At the r²SCAN level, rhombohedral Na3MoO3F3 in R3, no. 146 (under biaxial strain of -3% in the (0001) plane) shows a wavenumber of the lowest-lying optical phonon at the Brillouin zone centre (negative if imaginary) of 136.8 1/cm, a direction-averaged optical dielectric constant of 2.475, a directionally averaged long-wavelength refractive index of 1.573 and a n_e − n_o of -0.093.
According to r²SCAN, orthorhombic Al3PAsSb in C2221, no. 20 (at 1.5 gigapascals) has a unit-cell parameter a of 5.747 Å, a unit-cell parameter b of 17.13 Å, a c-axis lattice parameter of 5.736 Å, a D_calc of 3.631 g/cm3, an average distance from each atom to its closest neighbor of 2.429 Å and a min. As–1NN distance of 2.457 Å.
According to GGA-PBEsol, tetragonal PtNi5 in P4/mmm, no. 123 has a mean density of states in a window of roughly ±0.2 eV centred on E_F of 1.663 states/eV per atom, a spin polarisation in the vicinity of the Fermi level of -74.41 % and a highest spin moment of any atom of 0.698 μ_B.
According to r²SCAN, monoclinic Hg3Zn3Se4Te2 in Cm, no. 8 (at 1.5 gigapascals) has a computed E_gap of 0.36 eV.
At the DD-RSH-CAM level, Ba3SrNb2O9 in P-3m1 shows a computed min. direct gap of 5.790 eV.
At the HSE06+D3(BJ) level, ReMoS3Te in P3m1 (at 6 GPa) shows a wavenumber of the lowest-lying optical phonon at the Brillouin zone centre (negative if imaginary) of 47.50 1/cm.
According to r²SCAN, Cu2MnSnOSe3 in Cm has a D_calc of 5.629 g/cm3, an average distance from each atom to its closest neighbor of 2.192 Å, a unit-cell parameter a of 7.799 Å, a unit-cell parameter b of 7.785 Å, a c-axis lattice parameter of 6.620 Å and a conventional unit-cell parameter β of 125.6 °.
At the PET-OMAD-S (machine-learned potential) level, cubic HfAuGa in F-43m, no. 216 shows a VRH shear modulus G of 53.92 GPa, a VRH-averaged elastic modulus E of 142.7 GPa, an elastic constant C11 of 184.6 GPa, an elastic constant C12 of 109.3 GPa, an elastic constant C44 of 68.63 GPa and a Poisson's ratio (Hill) of 0.323.
At the HSE06+D3(BJ) level, triclinic BiSe2 in P-1, no. 2 shows a computed E_gap of 0.93 eV.
According to GGA-PBEsol, trigonal Rh2In2Sn in P-3m1, no. 164 (under biaxial strain of -3% in the (0001) plane) has a mean atomic volume of 18.3 A^3/atom.
According to GGA-PBEsol, V2Pd in P4/nmm (at 4 GPa) (remark: without LO-TO splitting) has an ω_max(Γ) of 340 1/cm.
At the DFT-LDA level, delafossite AgAlO2 in R-3m (-0.5% biaxial strain in the (0001) plane) shows an elastic strain energy of 0.837 meV atom⁻¹ and a mean biaxial stress (tension positive) of -2.013 GPa.
At the r²SCAN level, rhombohedral In3Ga4P6As in R3m, no. 160 (under biaxial strain of -1.5% in the (0001) plane) shows an elastic strain energy of 5.446 meV atom⁻¹ and a mean biaxial stress (tension positive) of -2.596 GPa.
At the MS1 level, monoclinic Co2SbAsS2 in P21, no. 4 shows a ΔH_f of -0.45 eV atom⁻¹.
According to PBEsol+D3(BJ), Mg4STe3 in Cm (-2% biaxial strain in the (001) plane) has an elastic strain energy of 3.315 meV atom⁻¹ and a mean biaxial stress (tension positive) of -0.910 GPa.
According to r²SCAN, orthorhombic IrGaAl2 in Cmcm, no. 63 has a ΔH_f of -0.55 eV atom⁻¹.
At the PBEsol0+SOC level, tetragonal MgCd4O5 in I-4, no. 82 (-0.75% uniaxial strain parallel to [001]) shows a wavenumber of the lowest-lying optical phonon at the Brillouin zone centre (negative if imaginary) of 86.15 1/cm.
At the HISS+SOC level, orthorhombic NbMo2 in Cmcm, no. 63 shows a mean atomic volume of 16.1 A^3/atom.
At the r²SCAN level, monoclinic SnSi2 in C2/m, no. 12 shows a wavenumber of the lowest-lying optical phonon at the Brillouin zone centre (negative if imaginary) of 75.08 1/cm, an isotropic average of the lattice thermal conductivity tensor at 300 K of 34.67 W/m·K and a κ_l,avg (300 K, no isotope scattering) of 37.75 W/m·K.
At the MACE-MPA-0+D3(BJ) (machine-learned potential) level, orthorhombic SrScAgTe3 in Cmcm, no. 63 shows a bulk modulus of 41 GPa.
At the PET-OMAD-S (machine-learned potential) level, tetragonal BaBe2N2 in I4/mcm, no. 140 shows a bulk modulus of 100 GPa.
According to r²SCAN, hexagonal Pd2Si3 in P63/mmc, no. 194 has a mean density of states in a window of roughly ±0.2 eV centred on E_F of 0.250 states/eV per atom.
According to WC, TiPtSi in F-43m (+1% biaxial strain in the (001) plane) has a computed E_gap of 0.81 eV.
According to SevenNet-l3i5 (machine-learned potential), Cs2KRbAgAuP2 in P1 has a VRH shear modulus G of 4.94 GPa, a VRH-averaged elastic modulus E of 13.22 GPa, a highest Γ-point phonon frequency of the simulation cell of 296.7 1/cm, an enthalpy of mixing ΔH_mix from the Pm end members Cs2KRbAu2P2 and Cs2KRbAg2P2 of 3.951 meV atom⁻¹, a Poisson's ratio (Hill) of 0.339 and a longitudinal wave speed c_L in a polycrystal of 2.096 km s⁻¹.